DFT results

When Ba1 I1 P1 (Cc, no. 9) is calculated with SevenNet-l3i5 (machine-learned potential), the incompressibility is 26 GPa.
When Cd1 Nb1 O7 V1 Zn1 (P1, no. 1) (-1% equibiaxial strain in (001)) is calculated with CHGNet 0.3.0 (machine-learned potential), the E_strain is 1.011 meV per atom and the ⟨σ∥⟩ (tension positive) is -1.081 GPa.
When LiInF2 (lithium indium fluoride) (P4/mmm, no. 123) is calculated with DFT-PBE, the atomic volume is 17.2 Å³ per atom.
We ran DFT-PBEsol on GaAlN2 (gallium aluminum nitride) (P3m1, no. 156) (-2% equibiaxial strain in (0001)) and found that its perpendicular strain ε⊥ along the (0001) normal is 1.027 %.
We ran DFT-PBE on InGaP2 (P3m1) (-2.25% biaxial strain in the (10-10) plane) and found that its c is 19.47 angstrom, its D_calc is 4.466 g/cm3, its mean nearest-neighbour distance is 2.412 angstrom, its shortest In–neighbor distance in the first coordination shell is 2.501 angstrom, its distance from indium to the furthest atom in its first coordination sphere is 2.536 angstrom and its perpendicular strain ε⊥ along the (10-10) normal is 1.536 %.
We ran DFT-PBE on Sc2AlN3 (scandium aluminum nitride) (I4/mmm, no. 139) (+1% axial strain in the [110] direction) and found that its E_strain is 0.940 meV per atom and its tension-positive uniaxial stress is 2.968 GPa.
When B1 Ga1 N2 (P-62m, no. 189) is calculated with r²SCAN+rVV10, the cell parameter a is 4.928 angstrom, the c is 6.406 angstrom, the D_calc is 4.014 g/cm3 and the mean nearest-neighbour distance is 1.559 angstrom.
We ran WC on Ag2 As1 P1 Pb1 (P4mm, no. 99) (remark: doubtful) and found that its density of states within about 0.2 eV of the Fermi energy is 0.434 states/eV per atom.
We ran vdW-DF-cx on CsLiAg2Cl6 (I-4m2) (at 1.5 GPa) and found that its atomic volume is 25.2 Å³ per atom.
When Ge1 Nb2 Si1 V2 (P4mm, no. 99) is calculated with DFT (r2SCAN), the E_f is -0.60 eV per atom.
When Mg2ZnO3 (P-3m1) (-1.6% uniaxial strain along [0001]) is calculated with DFT-PBEsol (remark: without LO-TO splitting), the highest Γ-point phonon frequency is 615 cm-1.
We ran DFT-PBEsol on intermetallic TaNbCo6 (P-6m2, no. 187) (+1.2% equibiaxial strain in (0001)) and found that its density of states within about 0.2 eV of the Fermi energy is 0.973 states/eV per atom, its E_strain is 5.439 meV per atom and its ⟨σ∥⟩ (tension positive) is 6.205 GPa.
When Al2CTe (R3m) (-1% uniaxial strain along [1-100]) is calculated with DFT-PBE, the atomic volume is 19.5 Å³ per atom.
When Ge1 Si5 W10 (Fmm2, no. 42) (+2.4% axial strain in the [010] direction) is calculated with DFT-PBEsol, the density of states within about 0.4 eV of the Fermi energy is 0.559 states/eV per atom, the E_strain is 9.349 meV per atom and the tension-positive uniaxial stress is 8.650 GPa.
When NbV3O8 (niobium vanadium oxide) (C2/m, no. 12) is calculated with DFT-PBEsol, the largest local spin magnetic moment μ_spin is 1.293 μB.
When TiN (titanium nitride) (P-6m2, no. 187) is calculated with DFT-PBE, the density of states within about 0.2 eV of the Fermi energy is 0.642 states/eV per atom, the mean magnitude of the group velocity on the Fermi surface is 2.765 10⁵ m/s, the spin polarisation of the electronic states near the Fermi level is 38.14 % and the largest local spin magnetic moment μ_spin is 0.329 μB.
When an atomically thin sheet of WMo3Se12 (tungsten molybdenum selenide) is calculated with DFT-PBE (remark: doubtful: it includes the strain energy of another functional's geometry), the E_f is -0.02 eV per atom.
We ran DFT (LDA) on Mg3 Se1 Te2 (P3m1, no. 156) and found that its D_calc is 3.785 g/cm3, its mean nearest-neighbour distance is 2.645 angstrom, its cell parameter a is 4.378 angstrom, its c is 10.76 angstrom and its Mg-site bond length averaged over the 4 nearest neighbours is 2.687 angstrom.
When intermetallic BaSrCa2Sn2 (Pmn2_1, no. 31) (applied [001]–[100] shear of +3.6%) is calculated with DFT-PBEsol, the calculated Eg^dir is 0.291 eV.
We ran PET-OMat-S+D3(BJ) (machine-learned potential) on Hg3SSeTe (P3m1) and found that its atomic volume is 30.1 Å³ per atom.
We ran DFT-PBEsol on Cu2InGaO4 (C2/m) and found that its CBM effective mass is 0.46 m_e.
When As2 Ba1 Ni2 O8 (R-3, no. 148) is calculated with PBE+U, the magnetic moment is 0.00 Bohr magnetons per atom.
When LaMg4Si3 (P4/mmm) is calculated with PET-OMAD-S (machine-learned potential), the elastic stiffness c44 is 31.82 GPa, the Poisson's ratio from the Hill-averaged bulk and shear moduli is 0.275, the aggregate compressional wave velocity VP is 5.682 km s⁻¹, the S-wave velocity of the polycrystalline material is 3.164 km s⁻¹ and the elastic-constant Debye temperature TD is 380.4 K.
We ran HSE06@PBE on Ge1 Hf2 O6 (C222, no. 21) (+0.5% equibiaxial strain in (100)) and found that its calculated Eg^dir is 6.108 eV.
We ran GFN1-xTB (tight binding) on Mo3 Nb1 S5 Se3 (P3m1, no. 156) (remark: doubtful: it relaxed to a cell whose proportions differ from the given one's by over 8%) and found that its elastic stiffness c33 is 90.02 GPa, its elastic stiffness c44 is 4.69 GPa and its Poisson's ratio from the Hill-averaged bulk and shear moduli is 0.323.
We ran DFT-PBEsol on Hg2 S1 Se1 (P4/mmm, no. 123) and found that its density of states within about 0.2 eV of the Fermi energy is 0.469 states/eV per atom and its mean magnitude of the group velocity on the Fermi surface is 6.007 10⁵ m/s.
We ran DFT-PBE on Ho2CrNi2Si5 (holmium chromium nickel silicide) (Ibam, no. 72) and found that its atomic volume is 15.1 Å³ per atom.
When Sn4Ge3 (tin germanide) (C2/m, no. 12) (+1.2% equibiaxial strain in (010)) is calculated with DFT-PBE (remark: doubtful), the E_strain is 0.910 meV per atom.
When an atomically thin sheet of TaSnTe4 (tantalum tin telluride) (biaxial in-plane strain ε = +2%) is calculated with RPBE+SOC, the vacuum work function is 4.86 eV.
When Al1 In3 P2 Sb2 (R3m, no. 160) is calculated with SevenNet-l3i5+D3(BJ) (machine-learned potential), the lowest q = 0 optical phonon frequency ν_opt (minus sign if imaginary) is 23.65 cm-1.
When ZrRu2 (P63/mmc) (at 4.5 GPa) is calculated with DFT-PBE, the density of states within about 0.4 eV of the Fermi energy is 1.028 states/eV per atom.
We ran PET-OMat-S (machine-learned potential) on intermetallic CoNi3 (R-3m, no. 166) (remark: without LO-TO splitting) and found that its highest Γ-point phonon frequency is 295 cm-1.